DFT results

## 4H-SiC, O-Mg pair (OC–MgSi), lowest formation energy configuration for each q
r2SCAN results
remark: not checked against measurements
ε(+1/0) − E_v: 0.14 eV
∂(ε(+1/0) − E_VBM)/∂P: 0 meV/GPa
d[E_C − ε(+1/0)]/dP: 2 meV/GPa

## O at an interstitial site in amorphous In-Ga oxide (In:Ga = 1:5 at. ratio), site whose q = 0 relaxed structure is a peroxide, cation distances 1.97 Å (Ga) and 2.01 Å (Ga) for one O, 1.95 Å (Ga) and 2.23 Å (In) for the other
HSE06 results
remark: a learned potential made the glass; not checked against measurements, and a related check on crystals missed; a single hole may be bound too weakly; one site in one model
E_c − ε(-1/-2): 1.78 eV
ε(-1/-2) − E_v: 1.41 eV

## α-quartz SiO₂ in P3₂21, Hf-C pair (HfSi–CSi), charge +1, spin 1/2, about C1 symmetry, nucleus: Si with 4 O at 1.61 to 1.62 Å, 3.94 Å from the atom with the most spin
HSE06 results
remark: the isotropic part lacks core polarization
weakest principal silicon-29 hyperfine coupling: 0.61 MHz
middle principal silicon-29 HFC value by magnitude: 1.28 MHz
largest-magnitude principal value of the ²⁹Si hyperfine tensor: 1.36 MHz

## β-Si₃N₄(0001) with a mixed termination of 6.0 NH₂ nm⁻² and 6.0 NH nm⁻², etch step (*N)2(*NH)Zr(NH2) + HF(g) + H2O(g) → (*N)2(*NH)ZrF + H2O(g) + NH3(g) (HF replacing NH2, with H2O as the proton's relay; Zr in place of the reacting Si atom; the site also has a dative bond to *NH), cell area 1.50 nm²
r²SCAN+rVV10 results
remark: the saddle covers only a later part of the step; the saddle may be that of another motion
Zr-F distance at the transition state (a bond that the reaction forms): 2.04 Å
O-H distance at the transition state (a bond that the reaction forms): 0.98 Å
N-H distance at the transition state (a bond that the reaction forms): 1.02 Å
fluorine–hydrogen separation in the transition state for the bond that breaks: 1.72 Å
oxygen–hydrogen separation in the transition state for the bond that breaks: 2.51 Å
zirconium–nitrogen separation in the transition state for the bond that breaks: 3.56 Å